Computed values

r2SCAN predicts that Na$_{6}$Cu$_{9}$(PO$_{4}$)$_{8}$ [P$\bar{1}$, no. 2] has a formation energy of -1.9 eV/atom.